Computed values

MoF6-adsorbed hydroxylated m-HfO2 (001) surface, 7.6 bridging OH groups/nm², intact molecule, surface coverage 0.95 nm^-2 / RPA+rSE@PBEsol//r2SCAN+rVV10 (remark: not checked against measurements; at best metastable, as a reacted form is lower in r2SCAN+rVV10) / adsorption energy, defined as E(adsorbate/surface) − E(surface) − E(free adsorbate): -1.43 eV
bixbyite In2O3, Hf_In-F_i associate, charge 0, on the In site with 6 O at 2.13 to 2.23 Å, atom: O with 1 Hf at 2.06 Å, 3 In at 2.08 to 2.62 Å and 1 F at 2.38 Å, 2.1 Å from the defect / r2SCAN ΔSCF (remark: such values missed their lab check) / O 1s XPS chemical shift relative to the defect-free host: -0.41 eV / initial-state contribution to the O 1s core-level shift relative to the perfect crystal: -0.60 eV / final-state contribution to the O 1s core-level shift relative to the perfect crystal: 0.19 eV
N at the fcc Cu Σ19(331)[1-10] symmetric tilt grain boundary, one solute per 1.11 nm² of boundary area / GGA-PBEsol (remark: the same calculation in r2SCAN missed its lab check) / minimum segregation energy over all sites, relative to an interstitial site in bulk Cu (negative if bound): -0.74 eV
anatase TiO2, Y_Ti-Y_Ti associate, charge -1, spin 1/2, about C1 symmetry, nucleus: O with 3 Ti at 1.93 to 1.97 Å, 2.76 Å from the atom with the most spin, mean of 2 alike / PBEsol on HSE06 geometries / ¹⁷O hyperfine coupling (Axx + Ayy + Azz)/3: -4.93 MHz / uniaxial hyperfine constant b of the oxygen-17 nucleus (A∥ = a + 2b): -6.40 MHz / CQ(¹⁷O): -0.90 MHz / Voronoi atomic spin population ρ: 0.039 electrons